Calculated properties

1. thermal ALD of NiAl on Al-terminated NiAl(100) from Ni(EtCp)2, then AlCl3, then H2, doses: 10 Pa for 2 s then 100 Pa for 10 s then 100 Pa for 10 s, with 5 s purges: a mean-field microkinetic model on RPBE//rev-vdW-DF2 (worse than guessing on published processes) (remark: this model missed its lab check; the model has no sink for the precursor's carbon, so any that stays limits growth; no growth of NiAl, with solid C favoured; that may be false, as this functional puts deposition too far uphill) net Al growth per cycle (400 °C) 0.00 atoms/nm², net Ni growth per cycle (400 °C) 0.00 atoms/nm²